Task: estimate the LDA result for C6H2Ga2Cl2O4 (space group P-1).
Answer: atomic volume 12.4 Å3/atom

Task: estimate the vdW-DF-C09 result for La2AsBr2 (space group P-3m1) (on the lattice of La2PBr2).
Answer: density of states within about 0.2 eV of the Fermi energy 0.328 states/eV per atom

Q: What does PBEsol+DMFT give for CaCoO8S2 (space group C2/m) (uniaxially strained by -1% along [100])?
A: The largest persistent d-electron local moment in the paramagnet is 2.885 μB and the largest instantaneous d-electron local moment is 2.905 μB.

Task: estimate the GW (G0W0@PBE) result for AlAsCsH (space group P3m1).
Answer: calculated band gap 2.71 eV

Task: estimate the LAK result for BaPbRhSr (space group R3m) (in the unit cell of BaSrRhGe).
Answer: density of states within about 0.2 eV of the Fermi energy 0.736 states/eV per atom and average vF 2.678 10⁵ m/s

Q: What does PBEsol give for gallium antimonide (space group F-43m) (in the unit cell of InSb)?
A: The incompressibility is 19 GPa.
In the lab, unstrained GaSb (zincblende, F-43m) shows a bulk modulus of 56.3 GPa.

Task: estimate the PBEsol result for CuNi3Pt4 (space group P4/mmm).
Answer: net magnetization 0.41 Bohr magnetons per atom

Task: estimate the r2SCAN result for ordered Ta0.5Nb0.5W (space group Pmmm) (+3% (001) biaxial strain).
Answer: density of states within about 0.2 eV of the Fermi energy 0.676 states/eV per atom, average vF 6.663 10⁵ m/s, E_strain 25.46 meV per atom and direction-averaged in-plane stress σip (positive for tension) 8.453 GPa

Q: What does r2SCAN give for Ta2Se3 (space group P21/m) (+0.75% biaxial strain in the (100) plane)?
A: The density of states within about 0.2 eV of the Fermi energy is 0.409 states/eV per atom, the E_strain is 1.106 meV per atom and the direction-averaged in-plane stress σip (positive for tension) is 1.107 GPa.

Task: estimate the HSE06 result for MgSe4Tl2 (space group P-42m).
Answer: calculated band gap 1.09 eV

Q: What does HSE06 give for ordered SrYO2I0.5Br0.5 (space group P4mm)?
A: The calculated band gap is 3.81 eV.

Q: What does PBEsol give for ordered AgCd0.5Zn1.5GaS4 (space group P1) (+3% [010] uniaxial strain, lateral dimensions fixed)?
A: The hole effective mass (harmonic mean over directions) is 0.444 m_0, the E_strain is 5.569 meV per atom and the applied uniaxial stress (σ > 0 for tension) is 3.046 GPa.

Task: estimate the PBEsol result for ordered Sc0.5Al0.25Ga0.25N (space group Pm) (pressure: 5 GPa).
Answer: CBM effective mass 0.63 m_0

Q: What does WC give for MnZn (space group P4/mmm)?
A: The density of states within about 0.2 eV of the Fermi energy is 0.790 states/eV per atom, the average vF is 3.486 10⁵ m/s, the spin polarization ratio near the Fermi energy is -58.09 % and the maximum spin magnetic moment on a single atom is 3.154 μB.
Experiment gives Mn0.50Zn0.50 (alloy, β1, CsCl type, Pm-3m) an ordered moment of 3.4 μB (for Mn, canted, total Mn moment, neutron diffraction).

Q: What does TASK give for Pd3V2S8 (space group P-3m1) (remark: doubtful)?
A: The hole effective mass (harmonic mean over directions) is 1.177 m_0.

Task: estimate the PBEsol result for V2GaSi (space group P63/mmc).
Answer: frequency of the lowest Γ-point optical mode (negative values denote imaginary frequencies) 110.8 cm-1

Q: What does PET-OMat-S (machine-learned potential) give for BaYGe2 (space group Cmcm)?
A: The incompressibility is 45 GPa.

Q: What does PET-MAD-S 1.6 (machine-learned potential) give for Ga5N2PAs2 (space group Imm2)?
A: The arithmetic mean of the Voigt and Reuss shear moduli is 57.55 GPa, the Hill-averaged Young's modulus is 143.8 GPa, the Poisson's ratio (Voigt–Reuss–Hill average) is 0.250, the HV (empirical estimate) is 8.690 GPa, the longitudinal sound velocity vl (polycrystalline) is 5.646 km s⁻¹ and the isotropic aggregate VS is 3.261 km s⁻¹.

Task: estimate the r2SCAN result for ordered Si2.5Sn1.5C (space group Cm) (pressure: 5 GPa).
Answer: density of states within about 0.2 eV of the Fermi energy 0.170 states/eV per atom

Q: What does PBEsol give for C14 Cr2Ti (space group P63/mmc) (-1% (0001) biaxial strain)?
A: The density of states within about 0.4 eV of the Fermi energy is 0.768 states/eV per atom, the E_strain is 2.763 meV per atom and the direction-averaged in-plane stress σip (positive for tension) is -3.347 GPa.

Q: What does HSE06 give for Ru3GaGe2 (space group P6/mmm) (remark: doubtful)?
A: The density of states within about 0.2 eV of the Fermi energy is 0.590 states/eV per atom.

Q: What does vdW-DF3-opt1 give for BaBrPb (space group R-3m) (in the unit cell of BaPbI)?
A: The calculated band gap is 0.00 eV.

Q: What does LDA give for MnCo2Pb (space group Fm-3m) (+0.75% uniaxial strain along [001])?
A: The net magnetization is 1.26 Bohr magnetons per atom.

Task: estimate the PBEsol result for CuMg3O4 (space group R-3m) (in the unit cell of CdMg3O4).
Answer: density of states within about 0.2 eV of the Fermi energy 0.520 states/eV per atom, spin polarization ratio near the Fermi energy -99.98 % and maximum spin magnetic moment on a single atom 0.616 μB

Task: estimate the r²SCAN+rVV10 result for α-Fe2O3 (space group R-3c) (at 10 GPa) (remark: doubtful: the run may have ended in a false, metastable or unconverged electronic or spin state).
Answer: density of states within about 0.2 eV of the Fermi energy 0.925 states/eV per atom, spin polarization ratio near the Fermi energy -33.58 % and maximum spin magnetic moment on a single atom 3.023 μB
In the lab, Fe2O3 (hematite, R-3c) at ambient pressure shows an ordered moment of 4.9 μB (for Fe, bulk).

Task: estimate the PBEsol result for Al2GePt2Ta (space group I4/mmm).
Answer: atomic volume 15.1 Å3/atom

Q: What does HSE12+SOC give for stannite Cu2HgGeS4 (space group I-42m) (-2% biaxial strain in the (100) plane)?
A: The calculated lowest direct band-gap energy E_dir is 1.558 eV, the E_strain is 4.208 meV per atom and the direction-averaged in-plane stress σip (positive for tension) is -1.691 GPa.
Experiment gives unstrained Cu2HgGeS4 (high-temperature orthorhombic, Pmn21) a band gap of 1.6 eV.

Task: estimate the r2SCAN result for ordered Cd0.75Zn0.25S0.75Se0.25 (space group P4/mmm).
Answer: E_f -0.63 eV per atom

Q: What does HSE06+D3 give for Ge2H2S3 (space group R-3) (pressure: 6 GPa)?
A: The atomic volume is 16.6 Å3/atom.

Q: What does HSE06 give for C6Ti2V3W (space group P-3m1) (in the unit cell of Ta3WTi2C6)?
A: The calculated band gap is 0.00 eV.

Q: What does PBEsol give for Nb6MnMg (space group Pm-3) (remark: doubtful)?
A: The density of states within about 0.2 eV of the Fermi energy is 0.656 states/eV per atom.

Task: estimate the r²SCAN+D3(BJ) result for Mo3NbSe6Te2 (space group P3m1) ((0001) biaxial strain, ε∥ = +1.6%, ε⊥ = 0).
Answer: average distance from each atom to its closest neighbor 2.592 angstrom, d_min(Mo–first shell) 2.547 angstrom and longest Mo bond length in the first coordination shell 2.716 angstrom